Calculated properties

With r2SCAN+rVV10, we obtain for single Pd atom on freestanding 1T-PtS₂ monolayer with one S vacancy in the top S layer (where it lands from above) (remark: this method missed its lab check) a height relative to the layer mid-plane (negative below) of 1.50 Å. With one-shot HSE06 on r2SCAN+rVV10 orbitals and geometries, we obtain for a freestanding Hf₀.₅Zr₀.₅O₂ membrane with (011) faces and 3 cation layers, derived from the centrosymmetric Pbcn polymorph (indexed on a 4.9 × 5.7 × 5.2 Å cell, Hf and Zr in alternate planes, bare) (remark: this method missed its lab check; it may have no barrier to the lower form; only metastable; the k-mesh can miss a band edge) an ionization energy from the bulk VBM at the surface with the higher vacuum level of 7.89 eV and an ionization energy from the bulk VBM at the surface with the lower vacuum level of 7.46 eV. With LC-ωPBE-D3(BJ)/SMD//B3LYP-D4 with no outer waters, we obtain for the aqueous conversion of [Ga(HO2)3(H2O)2] (trigonal bipyramidal, singlet, ligand bound by 3 O, protonated at O ×3) to [Ga(HO2)3(H2O)3] (octahedral, singlet, ligand bound by 3 O, protonated at O ×3) (balanced by liquid water; ligand, in any protonation state: peroxide) (remark: not checked against measurements) a change in standard Gibbs free energy at 25 °C of 19.9 kJ mol⁻¹. With PBEsol at r2SCAN's lattice, we obtain for Al on C's site in 4H-SiC (space group P63mc) (4H polytype, charge +4, Cs symmetry) a length of the shortest Al–C bond at the defect center in a supercell of 96 lattice sites with single-k-point sampling of 2.002 Å. Calculations on an inhibitor layer of pentanenitrile (bound by BuCN → C5H8N* + ½ H2) on bare W(110) (1.48 nm² cell, 0.7 molecules per nm²) with r2SCAN+rVV10 yield an electronic work function (eWF) of 4.23 eV. Calculations on a surface Cu atom (bonded to 9 Cu, and to Al of the adsorbate; 0.1 Å below the adsorbate-free surface's top heavy atom) beside intact adsorbed AlF3 on clean Cu(111) (coverage 1.14 per nm²) with r2SCAN on r2SCAN+rVV10 geometries yield a ground-state Bader charge of Cu of -0.41 e and a net Bader charge of the core-ionized copper atom, core-hole charge included of 0.03 e. With r2SCAN, we obtain for an O atom (bonded to 1 In and 2 Ga; to 1 In and 3 Ga without the defect; 2.09 Å from the defect) at an O vacancy (charge +2; the missing O was bonded to 1 In and 2 Ga; nearest metals Ga at 2.1 Å, In at 2.1 Å, Ga at 2.2 Å, Ga at 2.6 Å and Ga at 3.4 Å) in indium gallium oxide (amorphous, 1 In per 2 Ga) (remark: such values missed their lab check; a learned potential made the glass; includes a lasting rearrangement of the glass) a C_Q(¹⁷O) of 5.73 MHz and an electric-field-gradient (EFG) asymmetry η of 0.40. Calculations on the reaction Al(N(CH3)2)(dmap)* → Al(dmap)* + N(CH3)2* on Al-terminated θ-CuAl2(001) (dmap: 1-dimethylamino-2-propoxide) with r2SCAN+rVV10//rev-vdW-DF2 (remark: this method puts whole depositions too far uphill) yield a ΔE_r (each adsorbed species calculated separately) of 0.13 eV. Calculations on the elementary step cyclo[C(CCH₂)CHCH(O)CHCHCH]* + O* -> cyclo[C(CCH)CHCH(O)CHCHCH]* + OH* on the Mo(111) surface with rev-vdW-DF2 (remark: this method missed its lab check) yield an activation energy E_a (reference: reactants adsorbed separately) of 0.98 eV. With transition-state theory on optB88-vdW//r2SCAN+rVV10, we obtain for the reaction ethanedithiol → C2H5S2* + H* (by S-H scission, opening one of the surface's Si-O bonds; ethanedithiol = 1,2-ethanedithiol) on OH-terminated amorphous SiO₂ (4.1 OH nm⁻²) (1.45 nm² cell, gas at 10 Pa) (remark: r2SCAN+rVV10 missed its lab check on sticking probabilities; one patch of a glass that a learned potential made; the product can fall back, so it assumes a further step that takes 1 s; the slab has a lower form) a log10 of the net turnover frequency in s⁻¹ at 150 °C, neglecting competing reactions of -9.0, a log10 of the net turnover frequency in s⁻¹ at 250 °C, neglecting competing reactions of -9.8, a log10 of the net turnover frequency in s⁻¹ at 350 °C, neglecting competing reactions of -10.4 and a log10 of the net turnover frequency in s⁻¹ at 450 °C, neglecting competing reactions of -10.8. Calculations on the gas-phase reaction WH2Cp2 → WH2Cp + Cp with ωB97M-V//PBE0-D3(BJ) (remark: not checked against measurements; unsure, as CCSD(T) disagrees; a ground state's spin is unsure) yield a ΔH_r(T = 298 K) of 517.8 kJ mol⁻¹. Calculations on an SnS-type monolayer of GeSe (at +4% strain along the armchair axis with the other axis held, in a form with no polar shift, on the polar form's lattice) with r2SCAN (remark: not checked against measurements) yield an E_tot w.r.t. the polar form of 975.75 meV per 4-atom cell.